Hf3Co4Ge2Si2 (space group Immm), neutral Ge vacancy, 33-site supercell by DFT (r2SCAN) → electronic density of states near the Fermi level (within about 0.4 eV) 0.625 states/eV per atom
Hf2ZrRu9C3 (space group P-3m1) by MS1 → electronic density of states near the Fermi level (within about 0.4 eV) 0.298 states/eV per atom
WV3SeTe7 (space group R3m), neutral V vacancy (site 2 of 3), 36-atom cell by SOGGA (remark: doubtful: the cells may differ in a second way, such as a distortion that only some of them made, so their differences needn't come from the stated change) → electronic density of states near the Fermi level (within about 0.4 eV) 0.513 states/eV per atom, spin polarization near E_F 5.31 %, total spin magnetic moment of the cell 6.238 Bohr magnetons
CuAg4Al4 (space group I4/mmm) by DFT (r2SCAN) → electronic density of states near the Fermi level (within about 0.4 eV) 0.270 states/eV per atom, formation energy referenced to the I4/mmm phases of Cu5Al4 and Ag5Al4 40.79 meV per atom
D019 Ni3Sn by vdW-DF3-opt1 (remark: doubtful: the average over energy may be far from the value at the Fermi level itself, and can even change the other way) → electronic density of states near the Fermi level (within about 0.4 eV) 0.825 states/eV per atom
D022 NbAl3, Rh-for-Al substitution (site 2 of 2), sublattice concentration 1/27 by hybrid DFT (HSE06) → electronic density of states near the Fermi level (within about 0.4 eV) 0.283 states/eV per atom
D03 Cu3Al, Mg-for-Cu substitution (next to 4 Al and 4 Cu), sublattice concentration 1/24 by r2SCAN+rVV10 → electronic density of states near the Fermi level (within about 0.4 eV) 0.265 states/eV per atom
Mn3Ir (space group Pm-3m), neutral C interstitial defect, 32-site supercell by AM05 → electronic density of states near the Fermi level (within about 0.4 eV) 1.612 states/eV per atom, spin polarization near E_F 3.80 %, total spin magnetic moment of the cell 75.97 Bohr magnetons, largest on-site spin moment 3.126 Bohr magnetons
Ta3Ru2Al (space group P4/mmm), neutral Ta vacancy (next to 4 Al, 4 Ru and 4 Ta), 24-site supercell by r2SCAN+D3(BJ) → electronic density of states near the Fermi level (within about 0.4 eV) 0.649 states/eV per atom
delta-MoN (space group P6_3mc) by HSE03 → electronic density of states near the Fermi level (within about 0.4 eV) 0.292 states/eV per atom
YAu2GaAl (space group P4/nmm), neutral Al vacancy, 30-site supercell by HSEsol → electronic density of states near the Fermi level (within about 0.4 eV) 0.412 states/eV per atom
Sc2FeRu3C2P2 (space group Cm) by DFT (PBEsol) → electronic density of states near the Fermi level (within about 0.4 eV) 0.449 states/eV per atom, formation energy referenced to the Cmcm phases of ScFe2CP and ScRu2CP 11.77 meV per atom
Ni3Cu3Sn2 (space group Pmmm), neutral Sn on the Ni site (next to 4 Cu, 4 Ni and 4 Sn), 32-site supercell by hybrid DFT (HSE06) → electronic density of states near the Fermi level (within about 0.4 eV) 0.310 states/eV per atom
Au3O4 (space group P2_1/c) by DFT-LDA → electronic density of states near the Fermi level (within about 0.4 eV) 0.388 states/eV per atom
fluorite-type PtIn2, Ga-for-In substitution, doped with 3.85% gallium by hybrid DFT (HSE06) → electronic density of states near the Fermi level (within about 0.4 eV) 0.328 states/eV per atom
Pd2Si (space group Fm-3m), Bi substituting for Si, 1 in 8 by MS-B86bl → electronic density of states near the Fermi level (within about 0.4 eV) 0.508 states/eV per atom